Computed values

With r2SCAN-D4//ωB97X-D3(BJ), we obtain for the gas-phase dissociation HfF4(NCMe) → HfF4 + MeCN (NCMe: acetonitrile) (remark: not checked against measurements) a bond dissociation energy at 0 K of 0.81 eV.